- AuNbF6 [Fm-3m]: SCAN+rVV10 formation energy -2.5 eV/atom
- Hg3Mg3S5Te [#156]: rev-vdW-DF2 formation energy -0.8 eV/atom
- YRhTe [#216]: rSCAN formation energy -1.3 eV/atom
- Ta2TiN3 [#194]: HSE06 formation energy -1.2 eV/atom
- YAg5As [#123]: LDA (remark: doubtful: it includes the strain energy of another functional's geometry) formation energy 0.1 eV/atom
- CsK4CuO2Se [P4/mmm]: PBEsol+D3 formation energy -1.1 eV/atom
- MoTi5C4Si2 [#156]: HSE06 (remark: doubtful: it includes the strain energy of another functional's geometry) formation energy -0.9 eV/atom
- Mg2AuAlTe4 [#121]: r²SCAN formation energy -0.7 eV/atom
- MoZn3 [#25]: PET-OMAD-S (machine-learned potential) formation energy 0.1 eV/atom
- GaAlB2P4 [#38]: r²SCAN formation energy -0.3 eV/atom
- Ga4AlP3As2 [#160]: LDA (remark: doubtful: it includes the strain energy of another functional's geometry) formation energy -0.4 eV/atom
- Ba2GeO4 [#40]: r2SCAN+D3(BJ)-ATM formation energy -2.7 eV/atom
- TaRu3Co2 [#187]: rMS-RPBEl formation energy 0.2 eV/atom
- Zr4AuZn3 [P4/mmm]: r2SCAN+SOC formation energy -0.4 eV/atom
- ordered W0.5Mo0.5Pt [#123]: PBEsol formation energy -0.2 eV/atom
- CuAgCl2 [#115]: PET-MAD-S 1.6 (machine-learned potential) formation energy -0.6 eV/atom
- AlInAsBi [#25]: LDA formation energy -0.1 eV/atom
- Sr2NH [P-3m1]: rVV10 formation energy -0.7 eV/atom
- Mo2WRu3Ni6 [#12]: RPA@r2SCAN formation energy 0.0 eV/atom
- Mn2FeGe [#216]: HSE06 (remark: doubtful) formation energy 0.2 eV/atom
- Mg4SSe2Te [#12]: HSE06 formation energy -1.3 eV/atom
- Ca2Zn2Al [Immm]: SCAN+rVV10 (remark: doubtful: it includes the strain energy of another functional's geometry) formation energy -0.3 eV/atom
- LiCa4P3N6 [#229]: r²SCAN formation energy -0.6 eV/atom
- Ir3Sn2Pb [#155]: r²SCAN formation energy -0.1 eV/atom
- GeZr3O8 [#121]: LDA (remark: doubtful: it includes the strain energy of another functional's geometry) formation energy -3.4 eV/atom
- Zr3PtNi2Zn3 [#189]: PET-OMat-S (machine-learned potential) formation energy -0.6 eV/atom
- MgZnY [#189]: r2SCAN-L formation energy -0.1 eV/atom
- ordered SiSe1.75S0.25 [#156]: rVV10 formation energy -0.3 eV/atom
- Ca2CdZn3Se6 [#156]: PET-OMat-S (machine-learned potential) formation energy -1.0 eV/atom
- Al2GeTe [#122]: PBEsol formation energy -0.2 eV/atom
- HfSn2S6 [R-3]: LDA (remark: doubtful: it includes the strain energy of another functional's geometry) formation energy -0.8 eV/atom
- SrMgCd2Zn2 [#164]: r2SCAN+rVV10 formation energy -0.2 eV/atom